We ran r²SCAN on Mg$_2$AsN$_3$ [Cmc2$_1$] and found that its B$_0$ is 141 GPa. We ran r²SCAN on Sr$_3$Ag$_{11}$ [Immm] and found that its V/N is 22.7 Å³/atom. We ran r²SCAN on Sr$_5$CaO$_6$ [C2/m] and found that its magnetization M is 0.00 μB per atom. When ThCu$_2$As$_2$(011) [Pnma] is calculated with r²SCAN, the surface formation energy is 1.08 J m-2. We ran an optimally tuned hybrid with spin-orbit coupling on ZrOTe [P4/nmm] and found that its theoretical VBM–CBM gap is 1.14 eV. We ran r2SCAN+rVV10 on Ba$_2$IrZn [R3m] and found that its theoretical density is 6.13 g/cm^3, its energy relative to the most stable decomposition products is -3 meV per atom, its cohesive energy of the solid is 3.71 eV atom⁻¹ and its DOS at the Fermi level is 1.00 per eV per atom. We ran r²SCAN on Mg$_2$Ge$_2$As$_3$P [C2] and found that its high-frequency dielectric constant ε$_∞$ (r2SCAN) is 9.58. We ran r2SCAN+rVV10 on NaInSe2 [R-3m] and found that its B$_0$ is 46 GPa.